Simulation summary

With HSE06+D3(BJ), we obtain for a near-interface V_W in a-HfO2/1L WSe2 (3.2 Å into monolayer WSe2 from interface 1, site bonded to 6 Se) (remark: one site in one model; a metastable level; the carrier is trapped on other atoms nearby; not converged with the cell's size; a broken-symmetry spin state; this method missed its lab check) a thermodynamic charge transition level ε(-3/-4) relative to the valence band maximum of monolayer WSe2 of 0.90 eV, an E_CBM(monolayer WSe2) − ε(-3/-4) of 0.85 eV, a (-3/-4) charge transition level above the VBM of amorphous HfO2 of 3.25 eV and a CTL (-3/-4) depth below the a-HfO2 CBM of 2.30 eV.
Calculations on a Se vacancy with added 2 F near the interface of amorphous Al2O3 on monolayer WSe2 (interface 1, 1.6 Å deep in the monolayer WSe2) with HISS (remark: one site in one model; a metastable level in HSE06; the passivant doesn't stay bonded at the defect; includes a wider rearrangement of the stack; the same calculation in HSE06 missed its lab check) yield a thermodynamic charge transition level ε(-1/-2) relative to the valence band maximum of monolayer WSe2 of 1.72 eV.